{"formula": "NbSeSBr2", "sg": "No. 2", "case": "2D sheet, 2 layers thick", "xc": "HSE06@PBE", "calculated bandgap [eV]": 2.13}
{"formula": "aluminum niobate (AlNbO4)", "sg": "No. 65", "case": "(010) surface, 6.6 Å thick layer", "xc": "optB86b-vdW", "electron affinity (EA) [eV]": 4.36}
{"formula": "tetragonal tin monoxide", "case": "2D sheet, 2 layers thick", "xc": "LDA", "energy of cleavage [J m-2]": 0.49}
{"formula": "Ga2Al2ScYN6", "sg": "No. 25", "xc": "RPBE", "remark": "doubtful: it includes the strain energy of another functional's geometry", "heat of formation [eV/atom]": -0.88}